vacuum-separated HfO$_{2}$ (100) slab containing 8 cation planes and constructed from the tetragonal structure (space group P42/nmc), indexed on a 3.6 × 3.6 × 5.2 Å cell, with 1 HF taken up on each face per 37 Å² cell | HSE06 on r²SCAN+rVV10 geometries (remark: not checked against measurements; it may have no barrier to the lower form; rough, as the bare film leaves this phase; only metastable) | average adsorption energy E$_{ads}$ per HF molecule, referenced to the clean slab (negative if favourable) -1.792 eV
Ti$_{3}$Rh$_{5}$ (space group Pbam), r2SCAN structure, axes c < a < b | HSE06 | mean Fermi velocity v$_{F}$ 4.50 ×10⁵ m/s
otherwise Cl-covered Si(001)-2×1, band of the Si-Se stretch of SeH bonded to Si (mixed with the motion of the slab's own bonds; one mode per cell) at the reacting site after the step H2Se(g) → SeH* + H* (at the two atoms of one dimer (bare Si and bare Si)), 2.4 nm² cell | rev-vdW-DF2 (remark: the product may have lower forms) | harm. freq. 420 cm^-1
free pair of neutral cobalt and zirconium atoms, lowest electronic state found, relative to the separate atoms | scalar-relativistic ωB97M-V (remark: not checked against measurements) | interaction energy ΔE$_{int}$ at 0.6 Å 970.5 eV | interaction energy ΔE$_{int}$ at 0.7 Å 530.5 eV | interaction energy ΔE$_{int}$ at 0.8 Å 292.2 eV | interaction energy ΔE$_{int}$ at 0.9 Å 166.5 eV | interaction energy ΔE$_{int}$ at 1 Å 97.15 eV | interaction energy ΔE$_{int}$ at 1.1 Å 56.88 eV
pre-reaction complex of the gas-phase ligand exchange GaF$_{3}$ + AlH(CH$_{3}$)$_{2}$ → GaHF$_{2}$ + Al(CH$_{3}$)$_{2}$F, singlet | PW6B95-D3(BJ)//ωB97X-D3(BJ) (remark: not checked against measurements) | H(298 K) − ΣH(free reactants, 298 K) -191.6 kJ mol⁻¹
defect pyrochlore PbZrO$_{3}$, stress-free | r²SCAN+rVV10 (remark: not checked against measurements; the defect-pyrochlore cell's phonons weren't tested) | relative energy (perovskite = 0) 661.0 meV per formula unit
gas-phase reaction SiCl(CH3)3 + Si(OH)(OSiH3)3 → Si(OH)(CH3)3 + SiCl(OSiH3)3, second reactant: a molecular model of a lone silanol; surface modeled: silica | ωB97X-D3(BJ) | R_Si–Cl (reacting bond in reactant 1) 2.08 Å | BO_Mayer(Si–Cl) of the reacting bond in reactant 1 1.09 | q(Si) (Hirshfeld, reactant 1) 0.39 e | reacting Si-O bond distance in reactant 2 1.63 Å | MBO(Si–O) for the reacting bond in the second reactant 1.34 | Hirshfeld partial charge on Si at the reaction site of the second reactant 0.61 e
cadmium telluride (space group F-43m), in tension along [100], other stresses relaxed | r2SCAN | relative change in volume ΔV/V$_{0}$ under 15% tensile strain 3.2 % | relative change in volume ΔV/V$_{0}$ under 17.5% tensile strain 3.9 % | relative change in volume ΔV/V$_{0}$ under 20% tensile strain 4.6 % | relative change in volume ΔV/V$_{0}$ under 22.5% tensile strain 5.5 % | relative change in volume ΔV/V$_{0}$ under 25% tensile strain 6.4 % | relative change in volume ΔV/V$_{0}$ under 27.5% tensile strain 7.4 %
SiO$_{2}$/Si(001) interface, Si dangling bond (backed by three Si, a model of the Pb1 centre) near the interface, 0.6 Å into the Si from interface 2, total charge 0, reaction: Si• + H2 → Si-H + H | LC-ωPBE (remark: one path at one site in one model; the products have a lower arrangement; the same calculation in HSE06 missed its lab check) | E$_{FS}$ − E(DB⁰) − E(H$_{2}$, gas) 1.04 eV
PF3 adsorbed on Ir(111) | detailed balance with unit sticking on r²SCAN+rVV10//rev-vdW-DF2 (remark: the same calculation in rev-vdW-DF2 missed its lab check on binding energies) | desorption rate constant at 200 °C, log10(k/s⁻¹) -8.8 | desorption rate constant at 300 °C, log10(k/s⁻¹) -4.4 | desorption rate constant at 400 °C, log10(k/s⁻¹) -1.4
rubidium-intercalated graphite (RbC$_{8}$), r2SCAN structure, axes a < b < c | HSE06 + Boltzmann transport with a constant relaxation time (remark: the same calculation in r2SCAN missed its lab check on Hall coefficients for a constant mean free path; so anisotropic that a polycrystal's value can lie far from the mean) | 295 K ordinary Hall coeff. (low field, B along a, − for electrons, + for holes) -7.65 ×10⁻¹⁰ m³/C | initial slope dρ_H/dB of the ordinary Hall resistivity for B ∥ b at 295 K (negative if electron-like) 3.31 ×10⁻¹⁰ m³/C | R$_{H}$ (ordinary, B → 0, B ∥ c, T = 295 K, negative if electron-like) 2.46 ×10⁻¹⁰ m³/C | direction-averaged ordinary low-field Hall coefficient R$_{H}$ at 295 K (negative for electrons) -0.624 ×10⁻¹⁰ m³/C
initially bare RuAl(110), after adsorbing 8.0 F per nm², reaction HF(g) → F(surface) + 1/2 H2(g), 1.00 nm² cell | r²SCAN+rVV10 (remark: this method missed its lab check; a rebuilt layer, which a real surface needn't reach; r2SCAN+rVV10's magnetism here may be an artefact) | mean ΔE$_{rxn}$ from zero up to this coverage -1.44 eV
C at the Σ5(001) twist GB in fcc Cu, interstitial, 3.13 solute atoms per nm² | PBEsol + Landauer transport (remark: the same calculation in r2SCAN missed its lab check on pure metals' clean boundaries; the solute changed the boundary's structure; may not be converged) | segregation-induced change in GB specific resistance 0.315 fΩ m² | specific resistance (resistance × area) 0.475 fΩ m² | mean reflection coefficient for electrons 34.5 % | area-normalised Landauer conductance, G/A 0.7266 ×10¹⁵ S/m²
gas-phase reaction SiMe3(OEt) + H2O → SiMe3(OH) + EtOH | ωB97M(2)//PBE0-D3(BJ) (remark: not checked against measurements) | ΔH(298 K) of reaction 5.9 kJ mol⁻¹
the product complex of the gas-phase ligand exchange Rh(acac)3 + AlH3 → RhH(acac)2 + AlH2(acac), singlet; acac: acetylacetonate | PW6B95-D3(BJ)//ωB97X-D3(BJ) (remark: not checked against measurements) | H(298 K) − ΣH(free reactants, 298 K) -242.6 kJ mol⁻¹
CHCHCHC_ad → CHCHC_ad + CH_ad on ZrSi$_{2}$(021) (Si-term., c < a < b) | RPBE//rev-vdW-DF2 | activation energy (E$_{a}$) relative to the adsorbed reactant state 1.26 eV